formula & space group & case & method & remark & result \\
\hline
AlN(0001) with θ(NH2) = 0.75 and θ(NH3) = 0.25 per top-layer Al atom & - & reaction Ru(PhEt)(Et-chd) → Ru(PhEt)* + Et-chd (Ru(PhEt)(Et-chd) = (1-ethyl-1,4-cyclohexadiene)(ethylbenzene)ruthenium), simulation cell cross-section 1.00 nm² & r2SCAN+rVV10 & not checked against measurements; the polar slab has an unscreened field; the product isn't quite the equation's & energy of the separated products relative to the separated reactants 1.64 eV \\
organosilicate glass (SiCOH) with CH3/Si = 1 (Si22C22O33H66 model) & - & reaction Si-CH3 + H2 → Si-H + CH4 of one molecule with one Si-CH3 bond, one bond chosen as representative, 1.85 Å long, coordination 3 O + 1 C at the attacked Si and 3 H + 1 Si at the leaving C, angles to the bond at that C 110°, 111°, 112° & rev-vdW-DF2 on r2SCAN+rVV10 geometries & not checked against measurements; the glass is a bond-switching model & ΔE(free molecule + empty glass → pre-reaction complex) 0.03 eV \\
Al/h-BN free-standing monolayer with a pentagon-heptagon grain boundary, tilt angle 21.8°, homoelemental B-B bonds (one Al atom) & - & adsorbed state reached from the upper face, periodic substrate layer of 96 atoms & HSE06+rVV10 on r2SCAN+rVV10 geometries & the cell has a second, opposite boundary & energy of the highest occupied state referenced to the atom-side vacuum level -4.18 eV; E_LUMO − E_vac (atom side) -2.70 eV \\
the aqueous reaction H2O2 + SiH3(GeH3) → H2O + SiH3(OGeH3) & - & undissociated molecules at 1 mol/L in pure water, no explicit solvent & r2SCAN-D4/SMD//B3LYP-D4 & checked against only a few measurements & reaction Gibbs energy Δ_rG at 25 °C -416.5 kJ mol⁻¹ \\
c-elemental silicon & - & substitutional Be, total magnetic moment 0 μB for q = 0 and 1 μB for q = -1 & DD-r2SCAN & the spin is unsure; depends on the cell's size & configuration coordinate displacement ΔQ for the 0/-1 transition 0.90 amu^½ Å; ΔR_max between charge states 0 and -1 0.08 Å \\
CH3NHCH2* dissociation to CH3NHCH* + H* at the (110) surface of molybdenum & - & - & rev-vdW-DF2 & this method missed its lab check & forward activation barrier from the adsorbed reactant 0.53 eV \\
interstitial F in amorphous In-Zn-O with an In/Zn atomic ratio of 1/2 & - & site where it relaxes to a fluoride ion in the -1 charge state, F coordinated to two Zn (1.98, 2.03 Å) and one In (2.22 Å), Fermi level at the CBM, referenced to ½F2 & DD-PBE0 & a learned potential made the glass; not checked against measurements; one site in one model & energy required to form the defect in charge state -1 -3.18 eV \\
the aqueous reaction CH3C(O)OOH + GeH2(OH)(GeH3) → CH3COOH + GeH2(OH)(OGeH3) & - & undissociated molecules at 1 mol/L in pure water, no explicit solvent & LC-ωPBE-D3(BJ)/SMD//B3LYP-D4 & checked against only a few measurements & reaction Gibbs energy Δ_rG at 25 °C -373.4 kJ mol⁻¹ \\
a-Al2O3 with OH coverage of 7.2 nm⁻² & - & O atom (in CH2O; bonded to C, and to Al of the surface) of reacted HCHO (turned into CH3O2 (with OH from the slab, on Al)), θ = 0.90 nm⁻² & r2SCAN on r2SCAN+rVV10 geometries & one small patch, and a learned potential made the glass; the surface is metastable, as it has a lower form; other products may be lower & ground-state q_Bader(O) -1.39 e; Bader charge of O with the core hole (hole charge included) -0.76 e; Bader electrons gained by the adsorbate upon core-hole creation (overestimates the charge transfer) 0.25 \\
gaseous tricarbonyl(1,3-cyclohexadiene)ruthenium (Ru(chd)(CO)3) & - & Ru atom (bonded to 7 C), single molecule in vacuum & r2SCAN+rVV10 & - & shortest Ru–C bond length 1.91 Å; d_max(Ru–C) 2.22 Å \\
gaseous SiI(NMe2)3⁻ & - & doublet, anion of: tris(dimethylamino)iodosilane & ωB97X-D3(BJ) & the ion is at best metastable & Hirshfeld charge of the silicon atom 0.33 e; Hirshfeld charge of the iodine atom -0.61 e; sum of Hirshfeld atomic charges within each NMe2 ligand -0.24 e; net Hirshfeld spin population at the Si site 0.54; net Hirshfeld spin population at the I site 0.19; lowest Hirshfeld group spin population among the N(CH3)2 ligands 0.07 \\
aluminium arsenide & F-43m, cubic & non-dissociated 60° dislocation, Burgers vector 1/2⟨110⟩, line along ⟨110⟩, glide plane (111), core structure: glide set, with a 5/7 ring and a single period, dipole array with cores 20 Å apart & r2SCAN & not checked against measurements & length of the most compressed Al-As bond, As core 2.38 Å; d_max(Al–As) at the As core 2.60 Å; As-As bond length at the As core 2.46 Å \\
zinc monoselenide & F-43m, cubic & anti-phase boundary on the (110) plane, offset in-plane from the ideal structure, free-hole density n_h = 2×10²⁰/cm³ & PBEsol on r2SCAN geometries & not checked against measurements & planar fault energy 1697 mJ/m² \\
tetragonal (P42/nmc) ZrO2 with Tm on 12.5% of the cation sites and compensating vacancies on 3.12% of the O sites & - & stress-free, one quasi-random Zr28Tm4O62 cell & HSE06 & not checked against measurements & ε_∞ (mean) 4.60 \\
low-density a-InGaZnO4 (ρ = 5.24 g/cm³) & - & O atom (neighbours In at 2.12 Å (which has 4 O), In at 2.20 Å (5 O), Ga at 2.21 Å (4 O), In at 2.44 Å (5 O); 3.09 Å from the defect) at an O vacancy (charge +1; the missing O was bonded to 2 Ga and 1 Zn; nearest metals Ga at 1.8 Å, Zn at 2.1 Å, Ga at 2.5 Å, In at 3.4 Å and In at 3.7 Å) & r2SCAN & not checked against measurements; a learned potential made the glass; this form is never the stable one in HSE06 & oxygen-17 isotropic hyperfine coupling (HFC) -68.1 MHz; principal ¹⁷O hyperfine coupling constant of smallest magnitude -55.5 MHz; principal ¹⁷O HFCC (middle in magnitude) -55.8 MHz; largest-magnitude principal value of the ¹⁷O hyperfine tensor -93.1 MHz \\
Al segregant at the coincidence interface between Mo(110) and β-Si3N4(0001) & - & solute at an Mo site, 1.1 Å from the interface plane, 1.05 nm² of interface per solute atom, matching 15:2 surface unit cells, rotated 19.5°, Si3N4 at 3.6% and 1.5% strain & r2SCAN & not checked against measurements; an idealized interface, with no sites tried inside the Si3N4 & impurity segregation energy with respect to the substitutional position in bulk Mo (negative = attractive) -0.19 eV \\
ZrNiAl-type LaPdSn & - & structure optimized with r2SCAN & r2SCAN + Boltzmann transport with a constant mean free path & this method missed its lab check; so anisotropic that a polycrystal's value can lie far from the mean & apparent carrier conc. n_Hall at 295 K (from magnitude of avg. R_H) 0.578 ×10²² cm⁻³; ratio of Hall mobility to mean free path (in nm) at 295 K 2.35 cm²/(V s) \\
Hf0.5Zr0.5O2 (polar orthorhombic, No. 29) doped with Y and Nb on 12.5% and 12.5% of the cation sites respectively & - & mechanically free, single SQS configuration Hf12Zr12Y4Nb4O64, uniform polarization flip, spacer layers turn polar and polar layers turn into spacers & r2SCAN+rVV10 & another path to the same state is lower & volume per cation at the transition state 36.16 Å3; computed energy band gap (at the transition state) 3.96 eV \\
ferroelectric lithium metatantalate & R3c, rhombohedral & As interstitial & HSE06 & the guest may have taken a host atom's site & closest arsenic–oxygen distance, charge state +3 1.86 Å \\
amorphous Ga-Zn oxide (Ga:Zn = 2:1) & - & O atom (bonded to 1 Ga and 2 Zn; 2.35 Å from the defect) at interstitial H (charge -1; as a hydroxyl; nearest metals Ga at 2.5 Å, Ga at 2.5 Å, Zn at 2.6 Å, Zn at 2.7 Å and Ga at 3.1 Å) & r2SCAN & such values missed their lab check; a learned potential made the glass; metals trap two of the electrons, and in HSE06 such forms are almost never as stable as charge +1; includes a lasting rearrangement of the glass; the sign means little, as η is near 1 & ¹⁷O quadrupolar coupling constant C_Q 4.72 MHz; electric field gradient asymmetry parameter 0.90 \\
tantalum(III) nitride & P-6m2, hexagonal & WC structure, under uniaxial compressive stress along [2-1-10] & PBEsol & past the first instability in r2SCAN & σ_true (compression positive) at compressive strain ε = 22% 276.9 GPa; σ_true (compression positive) at compressive strain ε = 22.7% 281.0 GPa; σ_true (compression positive) at compressive strain ε = 23.3% 280.5 GPa; σ_true (compression positive) at compressive strain ε = 24% 269.2 GPa \\
TaReSi & P-62m, hexagonal & structure optimized with r2SCAN & LAK + Boltzmann transport with a constant relaxation time & the same calculation in r2SCAN missed its lab check on Hall coefficients for a constant mean free path; the mean Hall coefficient's sign depends on the scattering that is assumed; may not be converged & 295 K ordinary Hall coeff. (low field, B along a, − for electrons, + for holes) -3.12 ×10⁻¹⁰ m³/C; R_H (ordinary, B → 0, B ∥ c, T = 295 K, negative if electron-like) -3.14 ×10⁻¹⁰ m³/C; ordinary Hall coefficient R_0 in the weak-field limit at 295 K, averaged over directions (negative for electron-like carriers) -3.13 ×10⁻¹⁰ m³/C \\
a-SiO2 with OH coverage of 4.1 nm⁻² & - & N atom (in a molecule with no bond to the surface; bonded to 2 H and C; accepting an H bond from O, donating an H bond to O) of intact adsorbed BuNH2, θ = 0.69 nm⁻² & PBEsol ΔSCF on r2SCAN+rVV10 geometries & its lab check passed, but had no case like this; one small patch, and a learned potential made the glass; the surface is metastable, as it has a lower form & N 1s XPS peak position on a binding-energy scale zeroed at the adsorbate-free surface's vacuum level and calibrated with one measured line 405.14 eV \\
polar orthorhombic (Pca21) ZrO2 with Sc on 6.25% of the cation sites and compensating vacancies on 1.56% of the O sites & - & (111) thin film under +3% biaxial strain, one quasirandom Zr30Sc2O63 supercell & PBEsol & not checked against measurements; the polar phase is strongly distorted & average low-frequency dielectric constant at constant strain 37.2; film k value (static, out-of-plane, fixed strain) 39.2; ε_∞ (mean) 5.42; κ along the long axis a (static, fixed strain) 23.5; constant-strain static dielectric constant, b-axis component 37.6; static dielectric constant along the polar c axis at fixed strain 50.5 \\